a-InGaZnO4 obtained at a quenching rate of 3 K ps⁻¹, O atom (bonded to 3 In and 1 Ga; 3.30 Å from the defect) at interstitial H (charge -1; as a hydroxyl; nearest metals Ga at 2.4 Å, In at 2.4 Å, Zn at 2.4 Å, In at 2.7 Å and Ga at 3.4 Å); LAK on r2SCAN geometries (remark: such values missed their lab check; a learned potential made the glass; metals trap two of the electrons, and in HSE06 such forms are almost never as stable as charge +1; includes a lasting rearrangement of the glass); oxygen-17 quadrupolar coupling C_Q 3.32 MHz